Computed values

Compound	Symmetry	Case	Method	Remark	Result
alpha-Al2O3(1-102) bearing 4.1 terminal OH/nm² and 4.1 bridging OH/nm²	-	etch step *Al + *OH + HF(g) + HF(g) → *Al-F + HF(g) + H2O(g) (HF turning OH into H2O, with a second HF as the proton's relay), computational cell spanning 1.22 nm² in the surface plane	rev-vdW-DF2//r²SCAN+rVV10	not checked against measurements; a higher saddle may lie on the way; a lower path may exist; the saddle covers only a later part of the step	reaction barrier relative to the initial structure of the pathway 0.56 eV; transition state energy E_TS referenced to the free reactants -1.86 eV; overall barrier height (greatest energy of any state above any preceding one, desorption steps included) 2.63 eV
gas-phase reaction Sn(CH3O)Cl3 + CH3OH → Sn(CH3O)2Cl2 + HCl	-	-	CCSD(T)//ωB97X-D3(BJ)	the same calculation in ωB97M-V missed its lab check on activation energies; the saddle lies below the separated products; its basis overbinds saddles with such heavy atoms, so the barrier is probably too low	enthalpy barrier at 298 K with respect to the free reactants on the singlet potential energy surface 38.0 kJ mol⁻¹
NH3 on Ir(211) precovered with C5HF6O2 (hfac) at 1.6 per nm²	-	1.82 nm² cell, hfac: hexafluoroacetylacetonate	rev-vdW-DF2	this method missed its lab check on clean surfaces	adsorption energy E_ads (negative = bound) -1.81 eV
AlN	-	beryllium–germanium complex (Be_Al–Ge_Al), charge -1, spin 1/2, about Cs symmetry, nucleus: Ge with 4 N at 1.95 to 2.00 Å, part of the defect and with the most spin	DD-PBE0 on HSE06 geometries	this charge is never the stable one	integrated spin magnetization in the atom's Voronoi volume 0.267 electrons
monoclinic Ga2O3	-	beryllium–vacancy complex (Be_Ga–Vac_Ga), charge -1, spin 1/2, on the Ga site with 4 O at a mean 1.84 Å and the Ga site with 6 O at a mean 2.00 Å, about C1 symmetry, nucleus: Ga with 5 O at 1.87 to 1.99 Å, part of the defect, 3.3 Å from the atom with the most spin	HSE06 hybrid DFT	this charge is never the stable one; the ground state is unsure	integrated spin magnetization in the atom's Voronoi volume -0.002 electrons; integrated p spin density inside the atomic PAW sphere -0.001 electrons
reactant complex of the gas-phase abstraction Rh(EtCp)(CO)2 + O → Rh(cyclo[C(CH2CH2)CHCHCHCH])(CO)2 + OH	-	in the S = 1 spin state	PW6B95-D3(BJ)//ωB97X-D3(BJ)	not checked against measurements	ΔH_298 with respect to the isolated reactants -64.8 kJ mol⁻¹
dangling bond of As3≡Ga• type near the GaAs(110)/HfO2 interface	-	1.0 Å into the GaAs from interface 1, the upper (110) face of GaAs against HfO2, total charge +1, reaction: Ga-H + H in a bond of the channel → bare Ga + H2	HISS	one path at one site in one model; the bonds that change differ from those named; not checked against measurements	energy barrier from the initial state to the transition state 0.74 eV; reverse reaction barrier 0.91 eV; reaction energy -0.17 eV
reaction Ru(C2H5)Cp(CO)2* → Ru(C2H4)Cp(CO)2* + H* on Ru(10-11)	-	-	r²SCAN+rVV10//rev-vdW-DF2	this method puts whole depositions too far uphill; a ligand is bound by another atom than usual; an adsorbate's ring lies on the surface, and has nearly left its metal	reaction energy at infinite separation of the adsorbed species -1.82 eV
amorphous Si2N2O terminated with 1.7 NH2, 3.4 OH and 3.4 NH groups per nm²	-	etch step (*N)(*O)2Si(NH2) + HF(g) + HF(g) → (*O)2SiF(NH2) + *NH + HF(g) (HF breaking the Si-N back bond, with a second HF as the proton's relay), Si site with initial bond lengths Si-O 1.63, 1.64 Å and Si-N 1.71, 1.72 Å, breaking the 1.72 Å bond, 1.18 nm² cell	rev-vdW-DF2//r²SCAN+rVV10	not checked against measurements; one patch of a glass that a learned potential made; one site of one small amorphous model; the surface is metastable, as it has a lower form	E_coads (both molecules before reaction, negative when bound) -1.72 eV; ΔE_rxn (separated reactants → separated products, best site found) -0.53 eV
ZrN	Fm-3m	in tension along [111], other stresses relaxed	r2SCAN meta-GGA	-	tensile modulus at low strain 327 GPa
uncovered hexagonal La2O3(0001)	-	band of the antisymmetric C-H stretch of CH3 bonded to Si (the lower in wavenumber of 2 such; 5 modes per cell) at the reacting site after the step SiMe3(NMe2) → SiMe3* + NMe2*, cell covering 1.2 square nanometres	DFT (PBEsol)	not checked against measurements; the product may have lower forms; rough, from few k-points	I_IR per cell (in-plane, x + y) 15 km/mol
clean Pt(111) surface	-	surface Pt atom (bonded to 2 H and 9 Pt; 0.1 Å above the adsorbate-free surface's top heavy atom) beside reacted SiH4 (split into SiH (on Pt) and 3 × H (on Pt)), adsorption density 0.94 nm⁻²	r²SCAN on r²SCAN+rVV10 geometries	other products may be lower	ground-state q_Bader(Pt) -0.01 e; Bader charge on core-ionised Pt, counting the hole's positive charge 0.07 e
α-quartz SiO2	P3221	Be on Si's site, charge -1, spin 1/2, about C1 symmetry, nucleus: Si with 4 O at 1.61 Å, 4.25 Å from the atom with the most spin	HSE06 hybrid DFT	the isotropic part lacks core polarization	Fermi-contact hyperfine coupling a for silicon-29 -1.98 MHz; A_dip(²⁹Si) (A∥ = A_iso + 2A_dip) -0.37 MHz
amorphous InGaZnO4 quenched at 3 K/ps	-	In atom (with a share of the trapped electrons; neighbours O at 2.17, 2.19, 2.23, 2.38 and 2.50 Å; nearest metal In at 2.86 Å; 1.93 Å from the defect) at an O vacancy holding one H (charge -1; as H on metal; the missing O was bonded to 2 In and 1 Zn; nearest metals In at 1.8 Å, In at 1.9 Å, Zn at 2.2 Å, Ga at 3.3 Å and Zn at 3.5 Å)	r2SCAN meta-GGA	not checked against measurements; a learned potential made the glass; it may ionize in a larger cell; metals trap two of the electrons, and in HSE06 such forms are almost never as stable as charge +1; without the cell's charged background, about 0.2 eV higher per unit of positive charge; with the core hole its sign may differ	initial-state contribution to the In 1s binding energy shift from the average over In atoms in the defect-free film 0.14 eV; initial-state In 1s core-level binding energy shift relative to the same atom in the defect-free structure 0.33 eV
In-on-Hf substitutional defect near the amorphous HfO2/amorphous InGa3Zn2O8 heterointerface	-	at a depth of 1.8 Å in amorphous HfO2 from interface 1, 6-fold coordinated by O	HISS	one site in one model; shallow levels aren't counted	equilibrium charge state for E_F = E_VBM of a-InGa3Zn2O8 1 e; charge state of lowest formation energy at the conduction band minimum of amorphous InGa3Zn2O8 -1 e
hydroxylated monoclinic HfO2(-111), with 2.3 terminal OH, 2.3 bridging OH and 2.3 H2O per nm²	-	Sn atom (in C6H18N3Sn; bonded to 3 N, and to 3 O of the surface) of the adsorbed product of the step O-H* + Sn(NMe2)4 → O-Sn(NMe2)3* + HNMe2, coverage 0.76 per nm²	HSE06 ΔSCF on r²SCAN+rVV10 geometries	not checked against measurements; the product may have lower forms	Sn 3d5/2 binding energy shift with respect to the Sn atom bonded to 4 N in Sn(NMe2)4 vapour -0.37 eV
cubic Al3InAs4	No. 215	tantalum atom occupying an indium lattice site (Ta_In), chemically ordered alloy	r²SCAN with HSE06 band edges	-	E_ZPL (electron capture, initial charge +1) 1.16 eV; Franck–Condon shift for electron capture at charge +1 0.12 eV; emission linewidth at 300 K for electron capture by the +1 charge state 0.18 eV
Si0.5Ge0.5(100)-(2×1) surface, each dimer atom capped by one F	-	etch step F2(g) → F (on a further Ge and a further Si) + F (on the site's own Si), with the surface's Ge-Si parted (the first reaction of F2 near the Si-Ge dimer bond of (*Ge)2(*GeF)SiF), near the site: one Ge atom starts bonded to F at 1.74, Si at 2.40, Si at 2.41, Si at 2.46 Å, 1.22 nm² cell	transition-state theory on rev-vdW-DF2//r²SCAN+rVV10	r2SCAN+rVV10 missed its lab check on barriers; another bond may react more easily; one random arrangement of the alloy; the saddle may be that of another motion	lg(r/s⁻¹) per free surface site at 25 °C, starting from the gas at a pressure of 1 Torr 4.3; lg(r/s⁻¹) per free surface site at 250 °C, starting from the gas at a pressure of 1 Torr 4.0; lg(r/s⁻¹) per free surface site at 600 °C, starting from the gas at a pressure of 1 Torr 4.0
reactant complex of the gas-phase ligand exchange Ru(Me-amd)2(CO)2 + SiH2I2 → Ru(Me-amd)I(CO)2 + SiH2IN(C(CH3)(NCH3))(CH3)	-	singlet; Me-amd: N,N'-dimethylacetamidinate	ωB97X-D3(BJ)	-	ΔS(298 K, 1 bar) relative to separated reactants -208.5 J/(mol K); additional inter-reactant Ru–Si bond distance 2.73 Å; bond order (Mayer) of the additional Ru···Si bonding interaction between the reactants 0.31; additional inter-reactant Ru–H bond distance 1.72 Å; bond order (Mayer) of the additional Ru···H bonding interaction between the reactants 0.38; total Hirshfeld charge of the reactant 1 fragment 0.43 e
hydrogen adatom on Si-terminated WSi2(112) (tetragonal) bearing 4.0 preadsorbed N(CH3)2 groups per square nanometre	-	1.24 nm² of surface per periodic cell	rev-vdW-DF2	-	d(H_ads–Si_surf), shortest 1.52 Å
tetragonal Ti2N	No. 136	rhodium diffusion by exchange with a vacancy, substitutional on the Ti site, paired with a Ti vacancy, chemical potentials limited by the elemental phases or spontaneous vacancy formation, competing compounds neglected	PBEsol on r²SCAN geometries	the same calculation in r2SCAN missed its lab check; diffusion in real samples may be far faster	diffusion activation energy at the equilibrium vacancy concentration under Ti-rich conditions 5.85 eV; diffusion activation energy at the equilibrium vacancy concentration under N-rich conditions 3.64 eV
interstitial H atom near the interface of Al0.5Ga0.5N strained in-plane to GaN(0001)	-	Al0.5Ga0.5N side, 6.3 Å from interface 1, adjacent GaN (0001) with Ga polarity, charge state +1 at a 1 Ga + 1 N site, charge state -1 at a 1 Al + 2 Ga site	HSE06 hybrid DFT	one site in one model; its depth differs with its charge; this method missed its lab check; includes rebonding	mass-weighted displacement ΔQ between charge states +1 and -1 7.6 amu^½ Å
RhAl	Pm-3m	in tension along [111], other stresses relaxed	r2SCAN meta-GGA	-	energy relative to the unstrained structure at 15% tensile strain 168.2 meV per atom
CCF3* → CCF2* + F* on Rh(100)	-	-	RPBE//rev-vdW-DF2	-	activation barrier relative to the adsorbed reactant 1.07 eV